{"compound": "bare buckled-dimer Si(100)-p(2×2) + F (5.1 nm⁻²)", "system": "recoil ejection of SiF from the surface, SiF group with 3 Si–Si bonds to the solid and its Si at 1.51 Å below the outermost atom, launched as a whole along the outward normal, 1.18 nm² surface cell, T = 0 K", "method": "r2SCAN molecular dynamics", "remark": "this method missed its lab check on differences between elements' cohesive energies; a weaker kick sends it skimming sideways, and might free it in the end; the threshold for a recoil of one of its atoms alone could be quite different", "min. recoil energy required for ejection [eV]": 8.03, "threshold recoil energy as a multiple of the removal energy without relaxation": 1.30}
{"compound": "bond-breaking step NH₃* → NH₂* + H* on iodine-precovered molybdenum (321), 6.3 I nm⁻²", "system": "surface cell area 1.11 nm²", "method": "r2SCAN+rVV10//rev-vdW-DF2", "remark": "the same calculation in rev-vdW-DF2 missed its lab check on clean surfaces' barriers; the barrier may be too high, as the path starts above the reactants' lowest state; the layer rearranges into a higher form than its reference, and a lower one may exist; any barrier to entering the layer is left out", "Ea,app (from the gas-phase reactant) [eV]": -0.04}
{"compound": "amorphous In-Ga-Zn oxide (In:Ga:Zn = 2:1:3)", "system": "In atom (bonded to 6 O; 3.60 Å from the defect) at an O vacancy holding one H (charge -1; as H on metal; the missing O was bonded to 2 In and 2 Zn; nearest metals Zn at 1.5 Å, In at 1.7 Å, Zn at 2.1 Å, In at 2.5 Å and In at 3.5 Å)", "method": "r²SCAN", "remark": "such values missed their lab check, which had only other elements; a learned potential made the glass; it may ionize in a larger cell; metals trap two of the electrons, and in HSE06 such forms are almost never as stable as charge +1", "QCC C_Q for In-115 [MHz]": 168, "asymmetry ηQ of the quadrupole coupling tensor": 0.58}
{"compound": "rearranged form of fluorinated β-Ga2O3(010), with terminal F and bridging F", "system": "recoil ejection of O from the surface, T = 0 K, cell area A = 1.37 nm², outward recoil ⊥ surface, O bound to 4 substrate Ga atoms, height −3.01 Å relative to the topmost atom", "method": "r2SCAN+rVV10 on r2SCAN geometries", "remark": "not checked against measurements", "frozen-geometry removal energy E_rem of neutral O [eV]": 8.41}
{"compound": "the reaction CH3CH(CH3)OH* → CH3CH(CH3)O* + H* on Rh(111) precovered with 1.3 hfac per nm²", "system": "1.57 nm² cell, hfac: hexafluoroacetylacetonate", "method": "harmonic transition-state theory on RPBE//rev-vdW-DF2", "remark": "the barrier may be too high, as the path starts above the reactants' lowest state; any barrier to entering the layer is left out; may be too fast, as any rise to the separated fragments isn't counted", "log10 of the reactive sticking probability at 300 °C, assuming no blocking by the layer": -11.6}
{"compound": "4H-SiC", "space_group": "P63mc", "system": "Mg on Si's site next to interstitial F, 4H polytype, charge -1, C1 but nearly Cs symmetry, local vibrational mode: the 5th highest of 6 found about its light atoms, mostly of atoms other than the defect's F and Mg, in a phonon gap", "method": "r²SCAN", "remark": "the structure changed as it relaxed; further local modes may be missing", "mode KE fraction on one C at 2.03 Å from defect Mg (higher of 2 values)": 0.39, "fractional contribution of the defect's magnesium atom to the kinetic energy of the mode": 0.09, "kinetic energy distribution (KED) fraction for one carbon atom 2.08 Å from the defect's magnesium": 0.09, "lower of the kinetic energy distribution (KED) fractions for the 2 carbon atoms 2.03 Å from the defect's magnesium": 0.07, "kinetic energy distribution (KED) fraction for one silicon atom 2.57 Å from the defect's magnesium": 0.06, "kinetic energy distribution (KED) fraction for one carbon atom 2.31 Å from the defect's magnesium": 0.06}
{"compound": "a-MgSiO₃", "system": "reaction Mg-O + NH3 → Mg-NH2 + H-O of one molecule with one Mg-O bond, one scissile bond of 1.91 Å picked for a low-energy TS, attacked Mg centre bearing 5 O, departing O bearing 1 Si and 2 Mg at 88° and 170° to the scissile bond", "method": "transition-state theory on r2SCAN+rVV10", "remark": "not checked against measurements; a learned potential made the glass; other bonds change too; the search is unsure in glasses with a metal; includes the molecule's move from another atom, where it may react more easily; the attacked bond doesn't fully break; no tunnelling or back reaction", "common logarithm of the rate constant in s⁻¹ at T = 400 °C, given a molecule neighboring the bond": 4.4, "common logarithm of the rate constant in s⁻¹ at T = 900 °C, given a molecule neighboring the bond": 8.1}
{"compound": "interstitial oxygen near the interface between amorphous La₂O₃ and the underlying amorphous SiO₂", "system": "2.0 Å into the amorphous SiO2 from interface 1, bonded to 1 La + 1 O + 1 Si at charge 0, bonded to 2 Si at charge -2", "method": "TASK", "remark": "one site in one model; a metastable level in HSE06; the defect moves or rebonds away from this site; not converged with the cell's size; its depth differs with its charge; the same calculation in HSE06 missed its lab check", "Fermi level above the amorphous La₂O₃ VBM at which charge states 0 and -1 have equal formation energy [eV]": 1.06}
{"compound": "amorphous Ga-Zn oxide (Ga:Zn = 1:1)", "system": "O atom (neighbours Ga at 1.89 Å (which has 4 O), Ga at 1.90 Å (4 O), Ga at 1.99 Å (4 O), Zn at 2.48 Å (4 O); 2.62 Å from the defect) at an O vacancy (charge +2; the missing O was bonded to 1 Ga and 3 Zn; nearest metals Ga at 2.2 Å, Zn at 2.7 Å, Zn at 2.8 Å, Zn at 2.8 Å and Zn at 3.1 Å)", "method": "LAK on r2SCAN geometries", "remark": "such values missed their lab check; a learned potential made the glass; includes a lasting rearrangement of the glass", "NQCC C_Q for ¹⁷O [MHz]": 3.01, "asymmetry ηQ of the quadrupole coupling tensor": 0.40}
{"compound": "GaP (gallium phosphide)", "system": "Li-on-Ga substitution, μ_tot(q = -1) = 1 μB, μ_tot(q = -2) = 0 μB", "method": "HISS", "remark": "from an extrapolated curve; such barriers missed their lab check, and real ones can be far lower", "Marcus-theory energy barrier to electron capture, initial charge -1 [eV]": 1.95, "ΔEb for hole capture, q = -2 (classical, from potential energy curves along the configuration coordinate) [eV]": 0.18, "nonradiative hole capture barrier in the Marcus approximation, charge state -2 before capture [eV]": 0.06}
{"compound": "GaAs (gallium arsenide)", "system": "complex of a Ga-on-As antisite defect and a Ga-on-As antisite defect, charge -1, spin 1/2, about C1 symmetry, nucleus: Ga with 4 As at 2.44 to 2.46 Å, 6.13 Å from the atom with the most spin", "method": "DD-PBE0 on HSE06 geometries", "remark": "sensitive to the k-mesh; the isotropic part lacks core polarization", "Fermi contact term for ⁶⁹Ga [MHz]": 51.8, "anisotropic part (A∥ − a_iso)/2 of the ⁶⁹Ga hyperfine interaction [MHz]": 10.3}
{"compound": "amorphous In-Ga-Zn oxide (In:Ga:Zn = 1:2:1)", "system": "O atom (bonded to 1 In, 1 Ga and 2 Zn; 3.78 Å from the defect) at an O vacancy with one H 3.3 Å away (charge -1; as H on metal; the missing O was bonded to 2 Ga and 1 Zn; the metals nearest to the vacant site are In at 1.5 Å, Ga at 1.8 Å, Zn at 2.1 Å, In at 3.2 Å and Ga at 3.3 Å)", "method": "r²SCAN", "remark": "such values missed their lab check; a learned potential made the glass; metals trap two of the electrons, and in HSE06 such forms are almost never as stable as charge +1; the sign means little, as η is near 1", "NQCC C_Q for ¹⁷O [MHz]": -2.36, "asymmetry ηQ of the quadrupole coupling tensor": 0.95}
{"compound": "HF₂⁻-induced splitting of the Hf–O bond in a water-solvated hafnium silicate cluster (HfF₃-OSi(OH)₃)", "system": "3 additional explicit H₂O, etchant at 1 mol L⁻¹, path starting with binding of the new group at the metal center", "method": "r2SCAN-D4/SMD//B3LYP-D4", "remark": "this method missed its lab check; includes the metal's uptake of water; the metal may hold too few waters; forms with a further bridge, which can be much lower, were left out", "ΔG(separated reactants → TS2) for Hf–F bond formation with transfer of H at 25 °C [kJ mol⁻¹]": -80.9, "Gibbs free energy change at 25 °C from the separated reactants to the second intermediate, with the bond intact and a new non-water ligand on the metal center [kJ mol⁻¹]": -129.7, "Gibbs free energy at 25 °C of the 3rd intermediate (bond uncleaved, newly coordinated non-aqua ligand on the metal) minus that of the isolated reactants [kJ mol⁻¹]": -137.8}
{"compound": "the reaction cyclo[C(CH3)(SiI2)CHCHCHCH]* → cyclo[C(CH3)(SiI)CHCHCHCH]* + I* on Si-terminated ZrSi2(021) (axes c < a < b)", "method": "harmonic transition-state theory on optB88-vdW//rev-vdW-DF2", "remark": "the same calculation in rev-vdW-DF2 missed its lab check on barriers; the saddle has no imaginary mode on a rigid slab; the barrier may be too low, as DFT didn't follow the whole path", "log10(k1/s⁻¹), forward step, T = 200 °C": 10.5, "log10(k1/s⁻¹), forward step, T = 300 °C": 10.9, "log10(k1/s⁻¹), forward step, T = 400 °C": 11.1, "log₁₀(k_−1/s⁻¹), reverse step, per site with θ = 1 for each reacting adsorbate, T = 300 °C": 2.4}
{"compound": "gaseous SnCl3I", "system": "name: trichloroiodotin", "method": "binary-encounter-Bethe (BEB) theory on G0W0 levels//ωB97X-D3(BJ)", "remark": "not checked against measurements", "total ionization cross section at an incident electron energy of 100 eV [Å²]": 17.3, "total ionization cross section at an incident electron energy of 200 eV [Å²]": 12.9, "total ionization cross section at an incident electron energy of 500 eV [Å²]": 7.23, "total ionization cross section at an incident electron energy of 1000 eV [Å²]": 4.29}
{"compound": "Al substituted for Si at the Ta-terminated WC-type TaN(0001) // Pnma NiSi(010) coincidence interface", "system": "solute occupying the most compressed Si site, one per 1.42 nm², surface cells matched 5:19, rotated by 7.4°, TaN strained 3.5% and -3%", "method": "r²SCAN", "remark": "not checked against measurements; an idealized interface, with no sites tried inside the TaN", "impurity segregation energy with respect to a substitutional lattice site in bulk NiSi (negative if bound) [eV]": 0.61}
{"compound": "HCOOH* dissociation to CHOH* and O* on the Ir(111) surface at a Cp precoverage of 1.9 nm⁻²", "system": "surface cell area 1.61 nm²", "method": "harmonic transition-state theory on rev-vdW-DF2", "remark": "this method missed its lab check on clean surfaces' barriers; the layer has a lower arrangement that the search missed; any barrier to entering the layer is left out", "log10 of the reactive sticking probability at 300 °C, assuming no blocking by the layer": -6.2}
{"compound": "α-cristobalite SiO2(101) with 4.9 single silanols per nm²", "system": "band of the Hf-O stretch of OH bonded to Hf (mixed with the motion of the slab's own bonds; the highest in wavenumber of 3 such; one mode per cell) at the reacting site before the step Hf-O-H* + GaMe3 → Hf-O-GaMe2* + CH4 (earlier: HfCl4 binds at O-H and loses Cl as HCl, then H2O replaces the grafted group's Cl with OH, releasing HCl (three times)), 1.6 nm² cell", "method": "GGA-PBEsol", "remark": "not checked against measurements; less sure, as it couples to atoms that were held; rough, from few k-points", "IIR per cell (in-plane, x + y) [km/mol]": 100}
{"compound": "Ge (germanium)", "space_group": "Fd3̄m", "system": "ordered alloy with S on 1 of 16 Ge sites, Ge₁₅S (R3m), uncharged cell, stretched in the [111] direction with all other strains free to relax", "method": "r²SCAN", "relative change in volume ΔV/V0 under 15% tensile strain [%]": 9.7, "relative change in volume ΔV/V0 under 17.5% tensile strain [%]": 11.7, "relative change in volume ΔV/V0 under 20% tensile strain [%]": 13.6, "relative change in volume ΔV/V0 under 22.5% tensile strain [%]": 15.5}
{"compound": "gaseous Co(CO)2(NO)(SMe2)", "system": "name: dicarbonyl(dimethyl sulfide)(nitrosyl)cobalt", "method": "ωB97M-V//ωB97X-D3(BJ)", "remark": "not checked against measurements; spin-contaminated", "adiabatic ionization energy [eV]": 6.72, "EA (vertical) [eV]": 0.06, "EA (adiabatic, anion made up of loosely associated fragments) [eV]": 0.79, "anion VDE (anion is a weakly bound complex of fragments) [eV]": 2.20}
{"compound": "bilayer of SnSSe (S-Sn-Se from the bottom) on GaSe sliding from AbbA BaC to AbbA CbA stacking", "system": "stacking listed bottom to top, anions in uppercase, layers strained to a common in-plane lattice constant", "method": "DFT-LDA", "remark": "not checked against measurements", "lattice constant a [Å]": 3.702, "change in the electrostatic potential discontinuity, top-side minus bottom-side vacuum [mV]": -25.9, "reversible 2D polarisation P⊥ (half the absolute change in perpendicular dipole moment per unit area) [pC/m]": 0.115, "sliding barrier out of AbbA CbA stacking [meV per unit cell]": 25.35, "sliding barrier per area (out of AbbA CbA stacking) [meV/Å²]": 2.137, "interlayer sliding barrier out of the AbbA BaC stacking [meV per unit cell]": 15.19}
{"compound": "bare Al(111)", "system": "band of the rock of CH3 bonded to N (the 2nd highest in wavenumber of 3 such; one mode per cell) at the reacting site before the step SiMe3* → SiMe2* + Me* (earlier: SiMe3(NMe2) dissociates at its bond to NMe2), 1.1 nm² cell", "method": "rev-vdW-DF2", "remark": "not checked against measurements", "out-of-plane IR intensity per cell [km/mol]": 0.3}
{"compound": "second transition state in the aqueous cleavage of the Si-H bond of Si(SiH3)F2-H (a cluster model of silicon) by acid hydrolysis with H3O⁺", "system": "3 further explicit waters, etchant at 1 mol/L, associative path; at this point: H transfer", "method": "B3LYP-D4/C-PCM", "Si-H bond distance (bond to the leaving group) [Å]": 1.477, "magnitude of the unstable-mode frequency [cm-1]": 178}
{"compound": "adsorbate-free monoclinic ZrO₂(001) surface", "system": "ordered monolayer of the carboxylic acid C9H18O2 (R-COOH → RCOO* + H*, R = octyl, H* on a surface anion), 3.73 × 10¹⁴ molecules/cm², 1 per cell", "method": "rev-vdW-DF2", "remark": "not checked against measurements; the surface may rebuild to a lower form; includes a rearrangement of the surface", "grafting energy per molecule from the vapour onto the ungrafted surface (favourable when negative) [eV]": -2.82, "ΔE_rxn per unit area (vs uncoated surface + gas, negative if exothermic) [eV/nm²]": -10.5}